{"compound": "(101)-oriented alpha-cristobalite SiO2 with 4.9 Q3 Si-OH surface sites per nm²", "system": "gain peak (mostly the O-H stretch of OH bonded to Hf; the lower in wavenumber of 2 such) in the infrared difference spectrum (after less before, reacting groups only, field normal to the surface, 20 cm-1 line width) of the step O-Hf(NEtMe)(OH)2* + H2O → O-Hf(OH)3* + HNEtMe (earlier: Hf(NEtMe)4 binds at O-H and loses NEtMe as HNEtMe, then H2O replaces the grafted group's NEtMe with OH, releasing HNEtMe (twice)), computational cell 1.6 nm² in area", "method": "r²SCAN+rVV10", "remark": "not checked against measurements; the product may have lower forms", "per-cell gain in infrared absorption intensity, given as that of one equally tall line [km/mol]": 17}
{"compound": "p(2×2) buckled-dimer reconstruction of clean Ge(100)", "system": "gain peak (mostly the umbrella of CH3 bonded to N) in the infrared difference spectrum (after less before, reacting groups only, field normal to the surface, 20 cm-1 line width) of the step Hf(NEtMe)4 → Hf(NEtMe)3* + NEtMe*, computational cell 1.3 nm² in area", "method": "r²SCAN+rVV10", "remark": "not checked against measurements; the product may have lower forms", "per-cell gain in infrared absorption intensity, given as that of one equally tall line [km/mol]": 3.9}
{"compound": "β-Si3N4(0001) with 6.0 NH2/nm² and 6.0 NH/nm²", "system": "gain peak (mostly the symmetric stretch of H bonded to two B) in the infrared difference spectrum (after less before, reacting groups only, field normal to the surface, 20 cm-1 line width) of the step N-H* + B2H6 → N-B2H5* + H2, computational cell 1.5 nm² in area", "method": "r²SCAN+rVV10", "remark": "not checked against measurements; the product may have lower forms", "per-cell gain in infrared absorption intensity, given as that of one equally tall line [km/mol]": 9.0}
{"compound": "hydroxylated MgO(111), with 13.1 bridging OH per nm²", "system": "gain peak (mostly the O-H stretch of hydrogen-bonded OH bonded to three Mg) in the infrared difference spectrum (after less before, reacting groups only, field normal to the surface, 20 cm-1 line width) of the step O-H* + HfCl4 → O-HfCl3* + HCl, 0.9 nm² cell", "method": "r²SCAN+rVV10", "remark": "not checked against measurements; the product may have lower forms", "per-cell gain in infrared absorption intensity, given as that of one equally tall line [km/mol]": 260}
{"compound": "pristine β-Ga2O3(010)", "system": "gain peak (mostly the umbrella of CH3 bonded to Si) in the infrared difference spectrum (after less before, reacting groups only, field normal to the surface, 20 cm-1 line width) of the step SiMe3(NMe2) → SiMe3* + NMe2*, computational cell 1.4 nm² in area", "method": "r²SCAN+rVV10", "remark": "not checked against measurements; the product may have lower forms", "per-cell gain in infrared absorption intensity, given as that of one equally tall line [km/mol]": 12}
{"compound": "bare aluminum (111) substrate", "system": "gain peak (mostly the antisymmetric C-H stretch of CH3 bonded to N; the highest in wavenumber of 5 such) in the infrared difference spectrum (after less before, reacting groups only, field normal to the surface, 20 cm-1 line width) of the step Hf(NMe2)4 → Hf(NMe2)3* + NMe2*, computational cell 1.1 nm² in area", "method": "r²SCAN+rVV10", "remark": "not checked against measurements; the product may have lower forms", "per-cell gain in infrared absorption intensity, given as that of one equally tall line [km/mol]": 5.8}